{"compound": "amorphous InGaZnO4 of low density (4.75 g/cm³)", "system": "O atom (bonded to 2 In and 2 Zn at 1.95 to 2.20 Å), defect-free, quenched sample 4", "method": "LAK on r²SCAN geometries", "remark": "such values missed their lab check; a learned potential made the glass", "¹⁷O quadrupolar coupling constant C_Q [MHz]": -1.20}